HSE06 run on Sn₂ZrSiO₆ (space group R3, No. 146) finished: CBM effective mass = 0.98 m_0
PBEsol run on Mn9CoPt2 (space group P-3m1) (remark: not the ground state) finished: ρ = 11.63 g/cc, average nearest-neighbor distance = 2.408 Å, cell length a = 5.045 Å, lattice constant c = 6.114 Å, mean Co–neighbor distance (12 nearest neighbors) = 2.470 Å, mean Pt–neighbor distance (12 nearest neighbors) = 2.538 Å
HISS+SOC run on CuNiAgIn2 (space group Cm) finished: D(E) averaged from about 0.4 eV below to about 0.4 eV above E_F = 0.332 states/eV per atom
HISS run on Pb₃ZnSe₂Te₂ (space group Amm2, No. 38) finished: calculated E_g = 1.02 eV
HSE06 run on CsBeAs (space group P-6m2, No. 187) finished: calculated smallest valence-to-conduction band gap at the same k-point = 1.620 eV
r2SCAN run on Y2In2S (space group R-3m) finished: V/N = 26.5 Å^3/atom
HSE06 run on K2MgBrClI2 (space group Immm) finished: calculated smallest valence-to-conduction band gap at the same k-point = 4.552 eV
r2SCAN+D3(BJ)-ATM run on BaMg₂ZnGa (space group I4mm, No. 107) finished: enthalpy of formation = -0.27 eV atom⁻¹